Computed values

With PBEsol, we obtain for KRb3I4 (space group Cmmm) a ρ of 3.529 g/cm3, an average nearest-neighbor distance ⟨d_NN⟩ of 3.588 Å, a cell parameter a of 10.23 Å, a lattice constant b of 14.46 Å, a lattice constant c of 5.111 Å and an average Rb-site bond length (6 nearest neighbors) of 3.633 Å.
With HSE06, we obtain for Na2TlPO4 (space group I-42m) a ρ of 4.855 g/cm3, an average nearest-neighbor distance ⟨d_NN⟩ of 1.905 Å, a cell parameter a of 5.617 Å, a lattice constant c of 7.486 Å and a mean first-shell distance at the O site of 1.546 Å.
Calculations on PtN2 (space group #205) ((001) in-plane biaxial strain of +1.6%) with HSE06 yield a ρ of 13.17 g/cm3, an average nearest-neighbor distance ⟨d_NN⟩ of 1.634 Å, a shortest Pt nearest-neighbour distance of 2.066 Å, a distance from Pt to its farthest first-shell neighbor of 2.098 Å and an ε_zz (z normal to the (001) plane) of -0.358 %.
With HSE06, we obtain for BeZnSi2As4 (space group C2) a ρ of 4.425 g/cm3, an average nearest-neighbor distance ⟨d_NN⟩ of 2.319 Å, a cell parameter a of 7.731 Å, a lattice constant b of 10.79 Å, a lattice constant c of 12.24 Å and a ∠(a, c) of the conventional cell of 108.4 deg.
With r2SCAN, we obtain for GaReMoC (space group #164) a ρ of 11.77 g/cm3, an average nearest-neighbor distance ⟨d_NN⟩ of 2.262 Å, a cell parameter a of 2.972 Å, a lattice constant c of 13.42 Å and an average Re-site bond length (3 nearest neighbors) of 2.131 Å.
Calculations on HgSnPb2Te4 (space group #10) with r2SCAN yield a ρ of 7.939 g/cm3, an average nearest-neighbor distance ⟨d_NN⟩ of 3.155 Å, a cell parameter a of 7.813 Å, a lattice constant b of 4.509 Å, a lattice constant c of 7.860 Å and a ∠(a, c) of the conventional cell of 110.0 deg.
Calculations on VTaN2 (space group #164) with r2SCAN yield a ρ of 11.04 g/cm3, an average nearest-neighbor distance ⟨d_NN⟩ of 2.143 Å, a cell parameter a of 2.850 Å, a lattice constant c of 16.67 Å and an average V-site bond length (6 nearest neighbors) of 2.093 Å.
Calculations on Lu2SSe2 (space group #12) (C2/m ordered phase) with HSE06 yield a ρ of 6.660 g/cm3, an average nearest-neighbor distance ⟨d_NN⟩ of 2.728 Å, a cell parameter a of 6.721 Å, a lattice constant b of 12.51 Å, a lattice constant c of 6.729 Å and a ∠(a, c) of the conventional cell of 107.8 deg.
Calculations on ZnNiSm2O6 (space group #12) with PBEsol yield a ρ of 7.971 g/cm3, an average nearest-neighbor distance ⟨d_NN⟩ of 1.966 Å, a cell parameter a of 9.215 Å, a lattice constant b of 5.277 Å, a lattice constant c of 5.432 Å and a ∠(a, c) of the conventional cell of 124.8 deg.
With PBEsol, we obtain for LiTaTe2 (space group P63/mmc) a ρ of 8.368 g/cm3, an average nearest-neighbor distance ⟨d_NN⟩ of 2.804 Å, a cell parameter a of 3.707 Å, a lattice constant c of 14.78 Å and an average Ta-site bond length (6 nearest neighbors) of 2.781 Å.
With r2SCAN, we obtain for Nb2P3 (space group #12) a ρ of 5.207 g/cm3, an average nearest-neighbor distance ⟨d_NN⟩ of 2.442 Å, a cell parameter a of 13.35 Å, a lattice constant b of 3.366 Å, a lattice constant c of 9.649 Å and a ∠(a, c) of the conventional cell of 124.9 deg.
With PBEsol, we obtain for Pu2SOF2 (space group #23) a ρ of 9.595 g/cm3, an average nearest-neighbor distance ⟨d_NN⟩ of 2.430 Å, a cell parameter a of 5.802 Å, a lattice constant b of 5.870 Å and a lattice constant c of 11.67 Å.
With r2SCAN+rVV10, we obtain for SnSc2GeO5 (space group #156) a ρ of 4.978 g/cm3, an average nearest-neighbor distance ⟨d_NN⟩ of 2.212 Å, a cell parameter a of 3.259 Å, a lattice constant c of 13.10 Å and an average Sn-site bond length (6 nearest neighbors) of 2.516 Å.
Calculations on CrAs (space group #109) with r2SCAN yield a ρ of 6.220 g/cm3, an average nearest-neighbor distance ⟨d_NN⟩ of 2.590 Å, a cell parameter a of 3.373 Å, a lattice constant c of 11.91 Å and an average Cr-site bond length (6 nearest neighbors) of 2.591 Å. As measured, CrAs (B31 (MnP type), Pnma) has a density of 6.81 g/cm³.
Calculations on MnCs3O4 (space group #121) with HSE06 yield a ρ of 4.434 g/cm3, an average nearest-neighbor distance ⟨d_NN⟩ of 2.184 Å, a cell parameter a of 7.093 Å, a lattice constant c of 7.707 Å and an average Mn-site bond length (4 nearest neighbors) of 1.692 Å.
Calculations on HfBaAs2O8 (space group #164) with r2SCAN yield a ρ of 5.075 g/cm3, an average nearest-neighbor distance ⟨d_NN⟩ of 1.813 Å, a cell parameter a of 5.489 Å, a lattice constant c of 7.444 Å and an average As-site bond length (4 nearest neighbors) of 1.686 Å.
Calculations on Cs2HAuCl6 (space group #139) with HSE06 yield a ρ of 3.683 g/cm3, an average nearest-neighbor distance ⟨d_NN⟩ of 2.362 Å, a cell parameter a of 7.781 Å, a lattice constant c of 10.07 Å and a mean first-shell distance at the Cl site of 2.044 Å.
With r2SCAN, we obtain for MoHf2Ge2 (space group #127) a ρ of 11.44 g/cm3, an average nearest-neighbor distance ⟨d_NN⟩ of 2.603 Å, a cell parameter a of 6.774 Å, a lattice constant c of 3.783 Å and an average Mo-site bond length (4 nearest neighbors) of 2.650 Å.
With r2SCAN, we obtain for Ga3RuSc3Ge2 (space group #189) a ρ of 6.261 g/cm3, an average nearest-neighbor distance ⟨d_NN⟩ of 2.648 Å, a cell parameter a of 6.665 Å, a lattice constant c of 4.070 Å and an average Ru-site bond length (9 nearest neighbors) of 2.642 Å.
With r2SCAN, we obtain for GaB4AsSb4 (space group #8) a ρ of 5.898 g/cm3, an average nearest-neighbor distance ⟨d_NN⟩ of 2.247 Å, a cell parameter a of 12.47 Å, a lattice constant b of 3.760 Å, a lattice constant c of 9.289 Å and a ∠(a, c) of the conventional cell of 119.2 deg.
With HSE06, we obtain for ScAuO2 (space group #166) a ρ of 8.227 g/cm3, an average nearest-neighbor distance ⟨d_NN⟩ of 2.058 Å, a cell parameter a of 3.248 Å, a lattice constant c of 18.16 Å and an average Au-site bond length (2 nearest neighbors) of 2.038 Å.
Calculations on NiIr2HfGe2 (space group #115) with PBEsol yield a ρ of 13.74 g/cm3, an average nearest-neighbor distance ⟨d_NN⟩ of 2.567 Å, a cell parameter a of 3.734 Å, a lattice constant c of 6.647 Å and an average Ir-site bond length (9 nearest neighbors) of 2.655 Å.
With r2SCAN, we obtain for Zr2PtPd3Si4 (space group P-4m2) a ρ of 8.385 g/cm3, an average nearest-neighbor distance ⟨d_NN⟩ of 2.494 Å, a cell parameter a of 3.891 Å, a lattice constant c of 10.58 Å and a mean first-shell distance at the Pd site of 2.426 Å.
With r2SCAN, we obtain for GaInSbAs (space group #8) a ρ of 5.507 g/cm3, an average nearest-neighbor distance ⟨d_NN⟩ of 2.574 Å, a cell parameter a of 14.38 Å, a lattice constant b of 4.332 Å, a lattice constant c of 7.499 Å and a ∠(a, c) of the conventional cell of 100.1 deg.